{"formula": "wurtzite GaN", "sg": "P63mc", "case": "Mn on Ga's site next to Zn on Ga's site, charge +1, spin 1, about Cs symmetry, nucleus: Ga with 4 N at 1.92 to 2.02 Å, 3.19 Å from the atom with the most spin, mean of 2 alike", "xc": "HSE06", "quadrupole coupling eQVzz/h of ⁶⁹Ga [MHz]": 26.8, "field-gradient asymmetry η": 0.18, "net spin on the atom (in its Voronoi cell) [electrons]": 0.009, "net s spin on the atom (in its PAW sphere) [electrons]": 0.003, "net p spin on the atom (in its PAW sphere) [electrons]": 0.006}